First-principles data

According to r2SCAN+rVV10, the (001) surface of AgIn2AsS2 (I-4m2) (ending in half a plane of Ag over S, from the bulk band edges) has an ionization potential of 5.4 eV. According to r²SCAN, the (111) surface of BaY2O4 (Fd-3m) (ending in half a plane of Y over Ba, from the bulk band edges) has an ionization potential of 2.2 eV. According to HSE, the (012) facet of pyroxene-type BiGaO₃ (terminated by 2 O over BiGa, from the bulk band edges) has an ionization potential of 7.0 eV. At the HSE level, the (110) facet of cubic barium dichloride (terminated by half a layer of BaCl₂ over BaCl₂, from the bulk band edges) shows an ionization potential of 7.5 eV. At the r2SCAN+rVV10 level, the (111) facet of PbSe₂ (lead diselenide) (C2/m) (terminated by Se over Se and Pb, from the bulk band edges) shows an ionization potential of 4.9 eV. According to r²SCAN, the (102) surface of KSmF4 (Pnma) (ending in F over KF, from the bulk band edges) (remark: 4f levels left out) has an ionization potential of 7.9 eV. According to r2SCAN+rVV10, the (001) surface of Mg2HgCdSe4 (I-42m) (ending in Hg (out of HgCd) over 2 Se, from the bulk band edges) has an ionization potential of 6.1 eV. At the r²SCAN level, the (105) facet of Ba₃In₂O₅F₂ (I4/mmm) (terminated by half a layer of BaIn₂O₂ over Ba, from the bulk band edges) shows an ionization potential of 3.4 eV. At the HSE level, the (022̄1) facet of Sr₄SnO₆ (R3̄c) (terminated by O over Sr₂O (out of Sr₂O₂) and O, from the bulk band edges) shows an ionization potential of 5.5 eV. According to r²SCAN, the (001) facet of SiO₂ (silicon dioxide) (P1̄) (terminated by O over Si, from the bulk band edges) has an ionization potential of 10.6 eV. Experimentally, SiO2 (amorphous) has an ionisation energy of 9.4 eV. According to r²SCAN, the (110) surface of CuSO4 (Pnma) (ending in O over 2 O, from the bulk band edges) has an ionization potential of 7.8 eV. At the HSE level, the (010) facet of kotoite-type cobalt(II) orthoborate (terminated by O over half a layer of B, 2 O and 3 Co, from the bulk band edges) shows an ionization potential of 8.7 eV. According to HSE, the (010) facet of double perovskite Sr₂YOsO₆ (terminated by O over O and Sr, from the bulk band edges) has an ionization potential of 5.6 eV. According to HSE, the (102) facet of YAsTe (Pnma) (terminated by half a layer of As over As, from the bulk band edges) has an ionization potential of 5.2 eV. According to r²SCAN, the (101) facet of ordered BeSn₀.₅Ge₀.₅P₂ (I4̄) (terminated by P over Be, from the bulk band edges) has an ionization potential of 5.4 eV. At the r²SCAN level, the (100) facet of La₂MgZnSe₅ (Cmc2₁) (terminated by La₂MgZnSe₅ over La₂MgZnSe₅, from the bulk band edges) shows an ionization potential of 4.7 eV. According to HSE, the (131) surface of YCo3O6 (C2/m) (ending in 3 O over YCo3, from the bulk band edges) has an ionization potential of 6.5 eV. At the r²SCAN level, the (010) facet of ordered Ba₀.₂Sr₀.₈O (C2/m) (terminated by BaSr₄O₅ over BaSr₄O₅, from the bulk band edges) shows an ionization potential of 3.7 eV. According to r²SCAN, the (110) surface of Bi2Pt2O7 (Fd-3m) (ending in 2 O over BiPt, from the bulk band edges) has an ionization potential of 5.2 eV. At the HSE level, the (0001) facet of BaHfSi₃O₉ (P6̄c2) (terminated by half a layer of BaHf over 3 O, from the bulk band edges) shows an ionization potential of 4.5 eV. At the HSE level, the (0001) facet of La₂ZnSnO₆ (R3̄) (terminated by half a layer of Zn over LaO₃, from the bulk band edges) shows an ionization potential of 5.8 eV. At the HSE level, the (101̄0) facet of langasite-type La₃Zn₃Ge₂SbO₁₄ (terminated by O over La, from the bulk band edges) shows an ionization potential of 7.0 eV. At the HSE level, the (100) facet of alpha-stannous tungstate (terminated by 2 O over 2 O and W, from the bulk band edges) shows an ionization potential of 6.2 eV. According to r²SCAN, the (010) facet of Y₂As₄O₉ (P1̄) (terminated by YO over AsO, from the bulk band edges) has an ionization potential of 5.9 eV. According to r²SCAN, the (110) facet of defect chalcopyrite zinc gallium sulfide (terminated by half a layer of GaS₂ over ZnGaS₂, from the bulk band edges) has an ionization potential of 7.0 eV. According to HSE, the (011) facet of monoclinic lithium manganese sulfate (terminated by O over Li, O, S and O, from the bulk band edges) has an ionization potential of 8.0 eV. According to r2SCAN+rVV10, the (100) facet of Ag₃TaTe₄ (P4̄3m) (terminated by half a layer of Ag over 2 Te, from the bulk band edges) has an ionization potential of 4.5 eV. At the r²SCAN level, the (101̄1) facet of CaZn₃(CO₃)₄ (R32) (terminated by O over O and C, from the bulk band edges) shows an ionization potential of 6.7 eV. At the r²SCAN level, the (001) facet of Ba₂Si₃O₈ (dibarium trisilicate) (P2₁/c) (terminated by O over Ba, 2 O, BaSi, O, 2 O, Si, 2 O, Si, Si, 2 O, Si, 2 O, O, BaSi and O, from the bulk band edges) shows an ionization potential of 5.7 eV. At the HSE level, the (10-11) surface of Tl2Pb(SeO4)2 (R-3m) (ending in half a plane of Pb over Tl, from the bulk band edges) shows an ionization potential of 6.8 eV. At the HSE level, the (110) surface of C10H10Cl4MnN2 (C2/c) (ending in HCl over Mn, from the bulk band edges) shows an ionization potential of 7.0 eV. At the r²SCAN level, the (100) facet of tetragonal potassium tetrahydroborate (terminated by H over KBH₂, from the bulk band edges) shows an ionization potential of 7.1 eV.